{"formula": "VMn₂Al", "sg": "Fm-3m", "xc": "r2SCAN+rVV10", "remark": "doubtful", "formation energy [eV/atom]": -0.4}
{"formula": "ordered Ba₀.₅Sr₀.₅Ga₂", "sg": "F-43m", "xc": "r²SCAN", "density [g/cm³]": 5.851, "mean distance to the nearest neighbour [Å]": 3.099, "lattice constant a [Å]": 8.301, "mean distance from the Ga site to its 6 nearest neighbours [Å]": 2.935}